Calculated properties

the 180° domain wall on (10-10) in wurtzite Zn0.750Ca0.250O, the zigzag inversion boundary IDB*, one random arrangement of 216 sites / r²SCAN+rVV10 / mean bond length of Zn (inside a domain): 1.982 Å / mean bond length of Ca (inside a domain): 2.258 Å / mean bond length of Zn (at the wall): 1.979 Å / mean bond length of Ca (at the wall): 2.260 Å
(21-30)-oriented 180° domain wall in ZnS with the wurtzite structure, IDB* structure, kink-kink separation 2.5 cells, kink-mediated wall motion using the existing kinks, ε_biax = +4% (⊥ polar axis) / r²SCAN+rVV10 / mean bond length of Zn (inside a domain): 2.371 Å / mean bond length of Zn (at the wall): 2.374 Å / mean bond length of Zn (at the moving wall's transition state): 2.384 Å